rhombohedral TmNaSe2 in R-3m, no. 166; PBEsol; magnetic moment: 0.47 μ_B/atom
FeCo4 in I4/m; PBEsol; magnetic moment: 1.77 μ_B/atom; vs measured: Fe0.2Co0.8 (alloy): saturation moment per atom = 1.95 μB
Gd2Ir3Rh3C2 in R-3m, 1 + 1 superlattice; MS-B86bl; magnetic moment: 1.40 μ_B/atom
tetragonal Zn4RhCoMn2 in P4/mmm, no. 123, 1 + 1 superlattice; LDA; magnetic moment: 1.00 μ_B/atom
trigonal VHfSe2S2 in P3m1, no. 156, 4 + 4 superlattice; rVV10+SOC; magnetic moment: 0.18 μ_B/atom
orthorhombic NiCoRh6 in Pmma, no. 51, 2 + 2 superlattice; r²SCAN; magnetic moment: 0.81 μ_B/atom
orthorhombic NiCoFe2 in Pmmm, no. 47; LDA; magnetic moment: 1.24 μ_B/atom
trigonal TiHfBr3Cl3 in P31m, no. 157, 1 + 1 superlattice; LDA (remark: doubtful: the k-mesh, or the interpolation on it, may be too coarse); magnetic moment: 0.07 μ_B/atom
orthorhombic Pt2Ni3Co3 in Pmmm, no. 47, 1 + 1 superlattice; r²SCAN; magnetic moment: 1.14 μ_B/atom
L12 MnNi3 in Pm-3m; PBEsol; magnetic moment: 1.13 μ_B/atom; vs measured: saturation moment per atom = 1.1 μB (Cu3Au(L1_2) type, ordered, extrapolated to 0 K, highest reported value)
MnIr3 in P63/mmc; r²SCAN (remark: not the ground state); magnetic moment: 0.62 μ_B/atom
Co3Ga in I4/mmm; MS-PBEl; magnetic moment: 1.08 μ_B/atom
monoclinic Co8RhIr in P2/m, no. 10, 1 + 1 superlattice; PBEsol; magnetic moment: 1.35 μ_B/atom
tetragonal U2AsPS2 in P4/nmm, no. 129, 2 + 2 superlattice; HSE06; magnetic moment: 0.79 μ_B/atom
orthorhombic Al4PdNiMn2 in Pmmm, no. 47, 1 + 1 superlattice; LAK; magnetic moment: 0.81 μ_B/atom
tetragonal GaCo3Sc4 in P4/mmm, no. 123; PBEsol+SOC; magnetic moment: 0.09 μ_B/atom
hexagonal SnGaPu in P6/mmm, no. 191, 1 + 1 superlattice; r²SCAN-L; magnetic moment: 1.87 μ_B/atom
OsMnSn4 in I422; MS-PBEl; magnetic moment: 0.48 μ_B/atom
hexagonal Ni4Ru3Co3Y2 in P6/mmm, no. 191, 1 + 1 superlattice; MS-B86bl; magnetic moment: 0.49 μ_B/atom
orthorhombic AuPd3NiFe in Pmmm, no. 47, 1 + 1 superlattice; r²SCAN; magnetic moment: 0.83 μ_B/atom
Ti4GaCuZn6 in P2/m, 1 + 1 superlattice; PBEsol+SOC; magnetic moment: 0.36 μ_B/atom
orthorhombic Ga2Co3Fe in Cmmm, no. 65; SCAN+rVV10; magnetic moment: 1.00 μ_B/atom
cubic Co4FeNb in F-43m, no. 216; LDA (VWN); magnetic moment: 1.00 μ_B/atom
tetragonal SnAlAg2Co4 in P4/mmm, no. 123, 1 + 1 superlattice; PBEsol+SOC; magnetic moment: 0.47 μ_B/atom